## strontium calcium fluoride SrCa2F6 [#139], neutral point defect V_{F} (10-fold site), periodic cell with 36 atoms
r2SCAN+D3(BJ) results
net spin moment of the cell: 1 μB
largest spin moment on one atom: 0.027 μB

## wurtzite-derived GeMgN2(100) surface, t_film = 13.8 Å
PW91 results
ionization potential: 4.63 eV

## TiPtSi [Pnma], (001) surface, 7.4 Å film
DFT (PBE) results
mean distance to the nearest neighbour: 2.494 Å
distance between the film's outermost nuclei: 5.850 Å
shortest distance between two atoms: 2.387 Å

## ordered Mg0.5Zn0.5Se [#186]
DFT (PBE) results
lattice constant a: 4.148 Å
lattice constant c: 13.56 Å
density: 4.071 g/cm³
mean distance to the nearest neighbour: 2.512 Å
shortest distance between two atoms: 2.485 Å